| formula | symmetry | functional | remark | total energy with respect to the I-4m2 structure [meV per atom] |
|---|---|---|---|---|
| Ir2PtNi | P4/mmm | vdW-DF2 | doubtful: it includes the strain energy of another functional's geometry | 53.18 |
| FeCo2Rh | Pmm2 | BLYP | not the ground state; doubtful: it includes the strain energy of another functional's geometry | 2.67 |